First-principles data

formula, system, method, remark, energy of segregation of the defect from the Si bulk (negative when exothermic) [eV]
diffusion of the Ge interstitial or interstitialcy along the Σ13 (510)[001] symmetric tilt grain boundary in diamond-cubic Si, charge 0, DFT (PBEsol), not checked against measurements, -1.40